DFT results

* yttrium disilicide [#191], +3.6% uniaxial strain along [1-100]: DFT-r2SCAN theoretical band gap 0.00 eV [observed: unstrained YSi2 (phase not stated): band gap = 0 eV (metallic, no gap)]
* Y6In2GaP3 [#12], +1% biaxial strain in the (010) plane: PET-OMat-S (machine-learned potential) energy relative to the unstrained cell 1.664 meV/atom, mean in-plane stress, positive in tension 1.040 GPa
* Mg2CdZn2Te5 [#160]: DFT-PBEsol hole mass (harmonic mean over directions) 0.299 m_e, shear modulus (Hill average) 15.08 GPa, Young's modulus (Hill average) 40.34 GPa, elastic constant C11 62.96 GPa, elastic constant C12 31.91 GPa
* graphite (C) [P63/mmc], +3.6% shear strain between [11-20] and [0001]: DFT (LDA) lowest optical phonon at the zone centre (negative if imaginary) 43.30 cm⁻¹